Compound & Symmetry & Case & Method & Remark & Result \\
\hline
Li$_{2}$O & P4$_{2}$/mnm, #136 & +3% biaxial strain in the (001) plane & PBEsol & - & lowest optical phonon at the zone centre (negative if imaginary) 168.6 cm⁻¹; lattice thermal conductivity along the c axis at 300 K 25.92 W/(m K) \\
Ta2Ru3In & P4/mmm & - & PET-MAD-S 1.6 (machine-learned potential) & - & shear modulus (Hill average) 69.59 GPa; Young's modulus (Hill average) 184.0 GPa; elastic constant C11 271.7 GPa; elastic constant C12 166.2 GPa; elastic constant C13 126.4 GPa; elastic constant C33 202.2 GPa \\
Ge$_{2}$STe$_{3}$ & Cm, #8 & on the lattice of Si2STe3 & r²SCAN+D3(BJ) & - & lowest optical phonon at the zone centre (negative if imaginary) 49.05 cm⁻¹ \\
W2GeP & P4mm & - & RPA@r²SCAN & - & formation energy -0.09 eV per atom \\
Mn$_{3}$Al & Fm$\bar{3}$m, #225 & - & r²SCAN+rVV10 & not the ground state; doubtful & volume 14.4 Å³ per atom \\
ZnSiN2 & R3m & at 10 GPa & r²SCAN+D3(BJ) & - & volume 9.9 Å³ per atom \\
MoSSe & Cm, #8 & +0.75% biaxial strain in the (100) plane & CHGNet 0.3.0+D3(BJ) (machine-learned potential) & - & energy relative to the unstrained cell 1.709 meV/atom; mean in-plane stress, positive in tension 1.843 GPa \\
Hf$_{2}$GaZn$_{3}$ & R$\bar{3}$m, #166 & - & PET-OMAD-S (machine-learned potential) & - & elastic constant C44 78.25 GPa; Poisson's ratio (Hill average) 0.241; longitudinal speed of sound in a polycrystal 4.499 km/s; transverse speed of sound in a polycrystal 2.628 km/s; elastic Debye temperature 345.0 K \\